Calculated properties

Al1 In4 P1 Sb4 (R3m) by PBEsol => lowest zone-center optical phonon frequency (negative if imaginary) 25.70 cm-1
C2 Ge3 Si3 (Pmm2), -2.4% uniaxial strain along [001] by r2SCAN (remark: doubtful: the gap is so narrow that the bands may be crossed or inverted) => calculated E_g 0.06 eV
Cd1 O8 S2 Sr1 (R3̄) by SevenNet-l3i5 (machine-learned potential) => E_f -1.77 eV/atom
LiGeP (P63mc) by PET-MAD-S 1.6 (machine-learned potential) => Hill-averaged shear modulus G_H 27.49 GPa, E_VRH 68.90 GPa, second-order elastic constant C11 122.3 GPa, second-order elastic constant C12 25.85 GPa, second-order elastic constant C13 30.07 GPa, second-order elastic constant C33 45.68 GPa
Al2 Au5 (C2/c) by PBEsol => mean atomic volume 16.4 Å3/atom
Cu1 S1 (F4̄3m) by PET-MAD-S 1.6 (machine-learned potential) => relative total energy (C2/m phase taken as zero) -86.24 meV per atom
Ca1 Hf1 O6 Pb2 (P4mm) by MACE-MPA-0 (machine-learned potential) => mean atomic volume 15.0 Å3/atom
MnRuIr4 (P2/m) by PBEsol+SOC => magnetization M 0.27 μB/atom